DFT results

[r2SCAN + SOC] InCr2Te4 (space group Fd-3m): μ₀M_spin = 0.39 T
[r²SCAN] Na3UNp2N6 (space group C2/m): absolute local spin moment on U including SOC = 0.18 μ_B, absolute local spin moment on Np including SOC = 2.07 μ_B, total spin magnetic moment with spin-orbit coupling = 4.65 μB per formula unit